DFT results

N2O5 (P6_3/mmc) was studied in r2SCAN+rVV10, where its E_form equals -0.07 eV/atom. In the lab, N2O5 (solid, P63/mmc) shows a formation enthalpy of -42 kJ/mol (298 K).
Within r2SCAN+rVV10, Bi2SiSe5 (P-1) is found to have an E_form of -0.45 eV/atom.
Mg3TiO5 (P-1) was studied in DFT-r2SCAN, where its E_form equals -3.09 eV/atom.
Within B3LYP, monoclinic ZnWO4 is found to have an E_form of -2.12 eV/atom. In experiments on it, the formation enthalpy is -293 kcal/mol (298 K).
Within DFT-r2SCAN, MnAl2Ge2 (P-3m1) is found to have an E_form of 0.01 eV/atom.
Within DFT-r2SCAN, Cu20Zn3Be7O40 (P3m1) is found to have an E_form of -1.12 eV/atom.
Within DFT-r2SCAN, PtIr2O6 (Pmn2_1) is found to have an E_form of -0.84 eV/atom.
Within DFT-r2SCAN, Fe3Ga5O12 (P-3m1) is found to have an E_form of -1.83 eV/atom.
Within r2SCAN+rVV10, Cu4Ge2Sb5 (P3) (no spin) is found to have an E_form of 0.11 eV/atom.
RbTiTe2 (C2/c) was studied in DFT-r2SCAN, where its E_form equals -1.07 eV/atom.
Within DFT-r2SCAN, Co2ZnB (P-6m2) is found to have an E_form of -0.02 eV/atom.
TiMnB4 (Pbam) was studied in DFT-r2SCAN, where its E_form equals -0.59 eV/atom.
Within DFT-r2SCAN, La2ZnIn (Fm-3m) is found to have an E_form of -0.48 eV/atom.
Co4Fe8V3O18(PO4)3 (C2) was studied in r2SCAN+U, where its E_form equals -1.96 eV/atom.
Within DFT-r2SCAN, CaAg3 (Cmcm) is found to have an E_form of -0.21 eV/atom.
La2CoAs4 (Pm) was studied in DFT-r2SCAN, where its E_form equals -1.00 eV/atom.
TaVSbTe6 (C2/c) was studied in r2SCAN+rVV10, where its E_form equals -0.28 eV/atom.
Within DFT-r2SCAN, Ba3CaGeN4 (P-1) is found to have an E_form of -0.76 eV/atom.
Within DFT-r2SCAN, Ta7B2 (Cmmm) is found to have an E_form of -0.39 eV/atom.
TiTa2O7 (Pnma) was studied in r2SCAN+rVV10, where its E_form equals -3.18 eV/atom.
PtCuGe2 (Pnnm) was studied in r2SCAN+rVV10, where its E_form equals -0.22 eV/atom.
Within DFT-r2SCAN, Ca2AlVO6 (P2_1/c) is found to have an E_form of -3.13 eV/atom.
Within r2SCAN+rVV10, Nb4P3N (Imm2) is found to have an E_form of -1.08 eV/atom.
Within DFT-r2SCAN, Mn2Pt (I4/mmm) is found to have an E_form of -0.53 eV/atom.